Calculated properties

rev-vdW-DF2 predicts that Al(CH3)3 adsorbed on Al-terminated RuAl(100) precovered with 2.8 CH3 per nm² (1.07 nm² cell) has a net Bader charge on the adsorbate of -0.30 e, a work function change on adsorption of -0.24 eV and a highest harmonic wavenumber of the adsorbate of 3005 cm-1.
transition-state theory on rev-vdW-DF2//r2SCAN+rVV10 predicts that the reaction O-H* + Sn(OMe)4 → O-Sn(OMe)3* + MeOH (first ligand exchange) on hydroxylated wurtzite ZnO(0001) with 5.6 bridging OH/nm² (1.08 nm² surface cell) (remark: r2SCAN+rVV10 missed its lab check on barriers; other bonds change too; the polar slab has an unscreened field; the products lie above the transition state) has a log10 of the rate constant of crossing the barrier in s⁻¹ (from the adsorbed state, 100 °C) of 6.4, a log10 of the rate constant of crossing the barrier in s⁻¹ (from the adsorbed state, 200 °C) of 7.9, a log10 of the rate constant of crossing the barrier in s⁻¹ (from the adsorbed state, 300 °C) of 8.9 and a log10 of the rate constant of crossing the barrier in s⁻¹ (from the adsorbed state, 400 °C) of 9.7.